When Lu4Te3S2O2 (C2) is calculated with B1WC (remark: doubtful: it includes the strain energy of another functional's geometry), the energy of mixing from Lu4Te3S4 and Lu4Te3O4 in the C2/m structure is 119.6 meV/atom.
When Lu4Te3S3O (C2) is calculated with DFT (PBEsol) (remark: doubtful: the cell and its end members may not have kept one structure), the energy of mixing from Lu4Te3S4 and Lu4Te3O4 in the C2/m structure is 71.55 meV/atom.
We ran MACE-MPA-0 (machine-learned potential) on Lu4Te3SO3 (C2) (remark: doubtful: the cell and its end members may not have kept one structure) and found that its energy of mixing from Lu4Te3S4 and Lu4Te3O4 in the C2/m structure is 49.72 meV/atom.